Computed values

1. PtCoO2 in R-3m, (11-20) surface, 4.2 Å film: PET-OMAD-S (machine-learned potential) surface energy 1.91 J/m2
2. SnGe2STe2 in Cm, (010) surface, 8.4 Å film: PET-MAD-S 1.6 (machine-learned potential) surface energy 0.28 J/m2
3. HfTi3 in P4/mmm, (110) surface, 10.6 Å film: MACE-MPA-0 (machine-learned potential) surface energy 1.48 J/m2
4. AgBiS2 in R-3m, (11-20) surface plane, 4.0 Å film: PBE (remark: doubtful: it includes the strain energy of another functional's geometry) surface energy 0.24 J/m2
5. In2GaAs3 in Imm2, (100) surface, 8.4 Å film: PBEsol surface energy 0.57 J/m2
6. zincblende GaSb in F-43m, (110) surface plane, 8.8 Å film: PBE surface energy 0.44 J/m2
7. bcc Fe, (111) surface plane, 5.7 Å film: PBE surface energy 2.77 J/m2; vs observed: Fe (bcc, Im-3m): mean surface energy 2.1 J/m²
8. rocksalt ScBi in Fm-3m, (001) surface plane, 15.0 Å film: PBEsol surface energy 0.58 J/m2